Computed values

Crystal & Space group & Case & Method & Remark & Result & observed \\
\hline
VNi8 & I4/mmm & - & PBEsol & - & elastic constant C13 197.7 GPa; elastic constant C33 315.6 GPa; elastic constant C44 150.3 GPa; maximum spin magnetic moment on a single atom 0.225 μB; ν_H 0.308; longitudinal sound velocity v_l (polycrystalline) 6.411 km/s & - \\
W4Nb3 & R-3m & - & PBEsol & - & intrinsic resistivity at 300 K 4 μΩ-cm & - \\
Ti4Se5 & I4/m & - & MACE-MPA-0 (machine-learned potential) & - & softest optical mode frequency at q = 0 (negative if unstable) 43.92 cm⁻¹ & - \\
In4S2Te3Se & P1 & biaxial ε_∥ = -2%, (010) plane & HSE06 & - & volume per atom 32 Å³/atom & - \\
Bi4Te4SeS & P2/m & - & r2SCAN+D3(BJ) & - & theoretical density 7.468 g/cm^3; mean nearest-neighbour distance 3.031 Å; lattice parameter a 7.410 Å; b 4.277 Å; c-axis lattice parameter 10.52 Å; lattice angle β of the conventional cell 103.6 ° & - \\
ScPt2Si2 & I4/mmm & - & SevenNet-l3i5 (machine-learned potential) & - & formation energy from the elements -0.9 eV/atom & - \\
SrLi3 & Pm-3m & - & SCAN & - & density of states within about 0.4 eV of the Fermi energy 0.750 states/eV per atom & - \\
CsKNa2C4 & Pmm2 & - & r²SCAN & - & volume per atom 22 Å³/atom & - \\
TiIn6 & Fm-3m & at the lattice parameters of ZrIn6 & LDA & - & calculated band gap 0.0 eV & - \\
MgScCu4 & F-43m & on the lattice of MgYCu4 & HSE06 & - & calculated band gap 0.0 eV & - \\
Mg4NbPN6 & Cm & at the lattice parameters of Mg4AsPN6 & PBEsol & without LO-TO splitting & highest Γ-point phonon frequency 961 cm⁻¹ & - \\
SrNiSi & P4/nmm & +1% biaxial strain in the (001) plane & HSE06 & - & density of states within about 0.2 eV of the Fermi energy 0.543 states/eV per atom; E_strained − E_unstrained 1.667 meV per atom; average in-plane stress (tensile positive) 0.622 GPa & - \\
TiS2 & C2/m & - & HSE06 & - & calculated band gap 0.8 eV & TiS2 (P-3m1): band gap = 0.2 eV (approximate, degenerate semiconductor) \\
MnIrCoGe & F-43m & - & HSE06 & - & net spin moment 1.3 μ_B/atom & - \\
SrAg5 & F-43m & on the lattice of LaAg5 & r²SCAN & - & intrinsic resistivity at 300 K 18 μΩ-cm & - \\
BaCa4Cd & P4/mmm & biaxial ε_∥ = +1.5%, (001) plane & HSE06 & - & calculated band gap 0.0 eV & - \\